Relaxed structures from a DFT study of a Si dangling bond (backed by three C) near the interface of SiO2 on the polar faces of 4H-SiC

They can include metastable forms and reference structures, such as a clean host or a free molecule. Learned potentials proposed many of the starting structures, and made any amorphous part.

A reaction's end (C91H9O63SSi120, net moment 1 μB), relaxed in HSE06:
284
Lattice="11.0972 0 0 -0.4268 11.089 0 -0.8096 0.6209 25.9901" pbc="T T T"
C 4.052 4.63 0.513
C 3.162 7.618 0.642
C 7.958 1.042 0.741
C 4.928 1.629 0.657
C 0.962 5.294 0.731
C 6.149 6.857 0.713
C 8.268 9.025 0.711
C 10.845 0.107 0.776
C 1.88 2.374 0.769
C 10.009 3.045 0.801
C 7.024 3.883 0.787
C 9.176 6.061 0.812
C 0.175 8.282 0.814
C 5.299 9.81 0.788
C 2.312 10.554 0.769
Si 3.62 2.892 1.24
Si 2.743 5.845 1.18
Si 5.728 5.123 1.3
Si 4.869 8.079 1.341
Si 7.027 10.32 1.277
Si 1.453 0.654 1.389
Si 6.59 2.169 1.359
Si 0.6 3.572 1.394
Si 8.73 4.312 1.397
Si -0.234 6.577 1.444
Si 7.847 7.315 1.356
Si 1.887 8.812 1.352
Si 9.975 9.493 1.385
Si 4.028 11.037 1.368
Si 9.627 1.358 1.507
C 2.739 5.832 3.13
C 6.583 2.14 3.243
C 3.609 2.888 3.166
C 5.716 5.101 3.199
C 7.864 7.309 3.237
C 4.866 8.062 3.222
C 1.893 8.795 3.238
C 7.023 10.302 3.195
C 4.024 11.026 3.245
C 1.458 0.657 3.267
C 9.592 1.377 3.339
C 0.609 3.598 3.27
C 8.725 4.346 3.268
C -0.233 6.561 3.295
C 9.989 9.511 3.265
Si 5.297 3.376 3.844
Si 2.33 4.115 3.825
Si 4.435 6.33 3.824
Si 6.579 8.561 3.836
Si 6.159 0.417 3.863
Si 3.174 1.168 3.859
Si 0.2 1.884 3.925
Si 8.287 2.622 3.891
Si 10.434 4.832 3.894
Si 7.425 5.584 3.854
Si 1.485 7.061 3.854
Si 9.57 7.793 3.89
Si 3.594 9.296 3.867
Si 0.607 10.015 3.884
Si 8.714 10.739 3.901
C 5.297 3.366 5.742
C 2.329 4.112 5.734
C 7.426 5.581 5.744
C 4.437 6.329 5.726
C 1.478 7.059 5.748
C 6.573 8.552 5.734
C 6.153 0.401 5.753
C 3.169 1.159 5.76
C 0.188 1.882 5.798
C 8.282 2.617 5.769
C 10.428 4.835 5.771
C 9.569 7.793 5.77
C 3.591 9.29 5.759
C 0.606 10.015 5.776
C 8.708 10.74 5.779
Si 1.468 0.652 6.405
Si 9.563 1.38 6.382
Si 6.569 2.122 6.371
Si 3.597 2.878 6.385
Si 0.626 3.614 6.379
Si 8.711 4.346 6.367
Si 5.712 5.096 6.355
Si 2.747 5.83 6.381
Si -0.232 6.564 6.369
Si 7.847 7.314 6.356
Si 4.866 8.053 6.368
Si 1.892 8.783 6.389
Si 9.994 9.517 6.397
Si 6.998 10.263 6.392
Si 4.019 11.01 6.39
C 8.712 4.34 8.243
C 5.704 5.095 8.236
C -0.231 6.566 8.245
C 7.839 7.318 8.229
C 1.464 0.65 8.294
C 9.559 1.375 8.252
C 6.562 2.108 8.25
C 3.595 2.868 8.283
C 0.628 3.612 8.255
C 2.739 5.826 8.278
C 4.862 8.048 8.262
C 1.887 8.779 8.28
C 9.992 9.519 8.279
C 6.993 10.264 8.281
C 4.012 11.001 8.286
Si 10.023 3.09 8.842
Si 6.97 3.839 8.823
Si 9.139 6.099 8.813
Si 7.856 0.902 8.907
Si 4.864 1.632 8.932
Si 1.891 2.382 8.922
Si 4.01 4.592 8.914
Si 1.033 5.329 8.908
Si 6.14 6.814 8.877
Si 3.165 7.548 8.919
Si 0.179 8.286 8.898
Si 8.275 9.031 8.895
Si 5.288 9.766 8.917
Si 2.311 10.499 8.925
Si -0.683 11.251 8.902
C 10.034 3.078 10.7
C 6.957 3.825 10.669
C 9.13 6.104 10.657
C 7.859 0.904 10.813
C 1.887 2.386 10.825
C 4.007 4.59 10.82
C 1.026 5.325 10.818
C 6.133 6.809 10.767
C 3.163 7.545 10.829
C 0.167 8.278 10.787
C 8.269 9.028 10.787
C 5.286 9.761 10.818
C 2.302 10.488 10.824
C -0.69 11.259 10.79
C 4.861 1.623 10.852
Si 8.706 4.335 11.072
Si 1.448 0.652 11.408
Si 9.567 1.411 11.443
Si 6.584 2.141 11.437
Si 5.745 5.069 11.37
Si -0.292 6.545 11.374
Si 7.844 7.281 11.367
Si 1.862 8.759 11.448
Si 9.987 9.531 11.383
Si 6.994 10.264 11.429
Si 3.585 2.871 11.484
Si 0.585 3.601 11.455
Si 2.734 5.824 11.463
Si 4.874 8.038 11.457
Si 4.004 10.974 11.479
C 8.707 4.315 12.794
C 5.79 5.052 13.239
C 9.984 9.551 13.249
C 1.452 0.648 13.263
C -0.345 6.516 13.266
C 7.846 7.251 13.255
C 6.99 10.266 13.314
C 9.563 1.442 13.415
C 6.601 2.152 13.363
C 3.577 2.876 13.42
C 0.553 3.608 13.414
C 2.749 5.83 13.388
C 4.886 8.03 13.391
C 1.828 8.728 13.362
C 4.001 10.95 13.401
Si 10.162 4.763 13.813
Si 7.603 5.415 13.768
Si 9.526 7.816 13.798
Si 3.143 1.117 13.948
Si 8.328 2.861 13.856
Si 5.331 3.386 13.941
Si 4.544 6.27 13.918
Si 1.341 6.982 13.94
Si 6.621 8.517 13.948
Si 0.58 10.023 13.901
Si 8.696 10.771 13.909
Si 6.149 0.415 13.974
Si 0.206 1.853 13.992
Si 2.271 4.131 14.039
Si 3.535 9.19 14.034
C 8.685 4.392 15.109
O 9.405 7.963 15.415
O 4.859 6.125 15.521
O 0.631 10.211 15.539
O 8.689 10.538 15.541
O 6.077 0.465 15.597
O 2.943 1.002 15.575
O 0.417 1.648 15.65
O 5.512 3.591 15.565
O 6.916 8.597 15.581
O 3.337 8.96 15.649
O 2.232 4.295 15.659
H -0.477 6.12 15.745
S 0.688 6.7 16.068
Si 8.411 9.037 16.109
Si 1.522 0.537 16.217
H 8.663 4.428 16.195
Si 5.195 4.873 16.51
Si 2.444 5.183 17.042
Si 6.279 0.836 17.149
H 10.406 1.762 17.085
Si 3.244 8.326 17.149
O 2.898 6.763 17.18
O 7.479 1.904 17.288
O 3.916 4.533 17.42
O 6.31 5.261 17.612
O 4.715 8.44 17.746
O 8.764 8.963 17.657
O 4.931 1.492 17.777
O 1.248 11.487 17.813
O 10.025 1.554 17.947
O 6.264 10.555 17.922
O 2.18 9.112 18.088
O 1.553 4.663 18.302
Si 8.634 2.209 18.379
O 8.781 3.824 18.514
O 8.973 6.508 18.683
Si 5.723 9.231 18.684
Si 8.449 8.023 18.929
Si 1.542 10.336 18.942
H 0.538 7.147 19.118
O 6.854 8.165 19.11
Si 4.563 2.28 19.153
Si 5.892 5.085 19.208
O 2.996 2.645 19.271
O 5.491 3.544 19.436
Si 8.714 5.116 19.484
Si 1.909 3.778 19.62
H 4.859 6.019 19.646
O 0.143 10.049 19.682
O 8.18 1.513 19.771
O 4.969 9.688 20.014
O 0.539 3.087 20.146
O 7.232 5.282 20.1
O 9.15 8.603 20.241
O 2.568 10.697 20.16
O 4.962 1.259 20.333
O 9.78 4.902 20.671
Si 4.099 10.848 20.692
Si -0.951 9.722 20.821
O 2.455 4.708 20.863
Si 8.698 1.196 21.264
Si -0.494 3.64 21.274
O 9.266 11.001 21.279
O 9.581 2.483 21.716
O 1.059 6.728 21.775
O -0.224 9.048 22.104
O 7.384 0.963 22.209
Si 1.672 5.276 22.167
O 4.532 10.736 22.247
O 0.438 4.24 22.476
Si 0.193 7.652 22.778
Si 5.657 11.568 23.078
O 9.97 6.803 23.226
O 2.545 5.526 23.508
O 5.261 1.607 23.862
O 8.834 4.46 24.126
O 1.133 7.916 24.074
O 4.088 3.702 24.238
O 9.753 2.027 24.333
O 5.08 5.989 24.332
O 3.926 8.174 24.289
O 6.665 8.255 24.301
O 6.185 10.672 24.302
O 2.645 1.565 24.375
O 2.378 10.106 24.352
O 8.72 10.366 24.359
O 0.002 11.257 24.35
Si 9.588 5.878 24.488
Si 3.675 5.181 24.616
Si 4.085 2.207 24.762
Si 5.313 7.513 24.837
Si 2.434 8.555 24.785
Si 7.316 9.675 24.847
Si 1.502 11.316 24.917
Si 9.632 11.626 24.903
Si 8.798 3.119 25.066
O -0.105 5.662 25.311
O 7.451 2.139 25.359
O 8.546 6.759 25.371
H 0.988 3.003 25.665
H 6.245 4.491 25.684
H -0.654 8.858 25.71
H 4.459 10.441 25.685
